Calculated properties

- Sb (Pm-3m, No. 221): LDA (remark: doubtful) DOS within ~0.4 eV of EF 0.483 states/eV per atom, relative energy E_rel (reference: R-3m structure) 48.57 meV/atom